DFT results

## BaSr2Pd (space group Cmcm)
r2SCAN+rVV10 results
width of hyperbolic range: 0.00 eV
mean interband ε2 from 800 to 2500 nm: 30

## Sc3CoRu2Ga3 (space group P-62m)
DFT (r2SCAN) results
width of hyperbolic range: 0.00 eV
mean interband ε2 from 800 to 2500 nm: 49